Compound & Space group & Case & Theory & Remark & Result \\
\hline
titanium diboride (TiB$_2$) & P6/mmm, hexagonal & interstitial Cr atom & optB86b-vdW on r²SCAN geometries & not checked against measurements; may not be converged with the cell's size & solution energy of Cr relative to bulk Cr 9.08 eV \\
rhodium silicide (RhSi) & Pnma, orthorhombic & Re substituting for Rh & PBEsol on r²SCAN geometries & not checked against measurements & solution energy of Re relative to bulk Re and bulk Rh 1.61 eV \\